First-principles data

Crystal & Symmetry & Functional & Result & lab value \\
\hline
Zn4Se3S & P-43m, No. 215 & PBE & mass density 4.848 g/cc; avg. NN distance r_NN 2.420 Å; a-axis length 5.664 Å; mean S–neighbor distance (4 nearest neighbors) 2.387 Å; mean Se–neighbor distance (4 nearest neighbors) 2.475 Å & - \\
ferroelectric NbLiO3 & R3c, No. 161 & PBEsol & mass density 4.667 g/cc; avg. NN distance r_NN 1.916 Å; a-axis length 5.135 Å; c-axis lattice parameter 13.82 Å; mean Nb–neighbor distance (6 nearest neighbors) 1.999 Å & density 4.628 g/cm³ (ilmenite, single crystal), a = 5.148, c = 13.863 Å (trigonal, 298 K) \\
TiZrHf2Cl16 & P1, No. 1 & PBE+D3(BJ) & mass density 3.302 g/cc; avg. NN distance r_NN 2.351 Å; a-axis length 6.267 Å; b-axis length 7.352 Å; c-axis lattice parameter 11.85 Å; mean Zr–neighbor distance (6 nearest neighbors) 2.499 Å & - \\
ScYGeSiO7 & P1, No. 1 & PBEsol & mass density 4.160 g/cc; avg. NN distance r_NN 1.769 Å; a-axis length 4.793 Å; b-axis length 5.483 Å; c-axis lattice parameter 5.556 Å; mean Sc–neighbor distance (6 nearest neighbors) 2.114 Å & - \\
K3CsSeS5 & Cm, No. 8 & PBEsol & mass density 2.905 g/cc; avg. NN distance r_NN 2.585 Å; a-axis length 10.06 Å; b-axis length 7.381 Å; c-axis lattice parameter 7.538 Å; conventional unit cell angle β 90.89 degrees & - \\
SnTi2HfO8 & Imm2, No. 44 & r2SCAN & mass density 6.332 g/cc; avg. NN distance r_NN 1.973 Å; a-axis length 6.630 Å; b-axis length 6.675 Å; c-axis lattice parameter 6.173 Å; mean Ti–neighbor distance (6 nearest neighbors) 1.981 Å & - \\
VNbRu2O8 & Immm, No. 71 & PBEsol & mass density 6.263 g/cc; avg. NN distance r_NN 1.934 Å; a-axis length 5.798 Å; b-axis length 6.580 Å; c-axis lattice parameter 6.587 Å; mean Nb–neighbor distance (6 nearest neighbors) 1.992 Å & - \\
Ti4SnZrHf2O16 & C2, No. 5 & PBE & mass density 6.407 g/cc; avg. NN distance r_NN 1.902 Å; a-axis length 7.031 Å; b-axis length 10.62 Å; c-axis lattice parameter 7.043 Å; conventional unit cell angle β 90.00 degrees & - \\